At the r²SCAN level, LiLaMgSb$_{2}$ in P3m1 shows a magnetization M of 0.00 μ_B/atom.
According to r²SCAN, W$_{5}$Ge$_{3}$ in I4/mcm has a magnetization M of 0.00 μ_B/atom.
At the PBE level, Nb2GeC MAX phase in P63/mmc shows a magnetization M of 0.00 μ_B/atom.
According to r²SCAN, Eu2RhPd in Fm-3m has a magnetization M of 0.00 μ_B/atom.
At the r²SCAN+rVV10 level, BaVO$_{2}$N in Cm shows a magnetization M of 0.00 μ_B/atom.
According to r²SCAN+U, BaLaCr$_{2}$O$_{6}$ in P4/mmm has a magnetization M of 0.00 μ_B/atom.
According to PBE, Cu$_{4}$FeS$_{5}$ in I-4 has a magnetization M of 0.20 μ_B/atom.
At the r²SCAN level, CdFeF$_{5}$ in Immm shows a magnetization M of 0.00 μ_B/atom.
At the PBE level, AcPo in Pm-3m shows a magnetization M of 0.15 μ_B/atom.
At the r²SCAN level, Si$_{2}$OBr$_{6}$ in P4$_{2}$nm shows a magnetization M of 0.00 μ_B/atom.
According to r²SCAN+rVV10, RbNa5As2 in R-3m has a magnetization M of 0.00 μ_B/atom.
At the r²SCAN+rVV10 level, CuCl$_{2}$ (cupric chloride) in Pnnm (remark: the magnetic order is undecided) shows a magnetization M of 0.00 μ_B/atom.